Mg2AgAlTe4 (space group I-42m) by PET-OMAD-S (machine-learned potential) (remark: without LO-TO splitting) => top zone-centre optical mode 302 1/cm
Y2ZrP3 (space group P-3m1) by MACE-MPA-0 (machine-learned potential) (remark: without LO-TO splitting) => top zone-centre optical mode 327 1/cm
NiIr2Cu21 (space group P2/m) by PET-OMat-S (machine-learned potential) (remark: without LO-TO splitting) => top zone-centre optical mode 245 1/cm
MgCd4STe4 (space group I-4m2) by GGA-PBEsol (remark: without LO-TO splitting) => top zone-centre optical mode 278 1/cm
LuIrAl (space group P-62m) by r²SCAN (remark: without LO-TO splitting) => top zone-centre optical mode 334 1/cm
Hf2MnCo3 (space group P6_3/mmc) by PET-OMat-S (machine-learned potential) (remark: not the ground state; without LO-TO splitting) => top zone-centre optical mode 314 1/cm
Nb8Cr (space group I4/mmm) by r²SCAN (remark: without LO-TO splitting) => top zone-centre optical mode 209 1/cm
Sc4Po3Te (space group Pm-3m) by GGA-PBEsol (remark: without LO-TO splitting) => top zone-centre optical mode 197 1/cm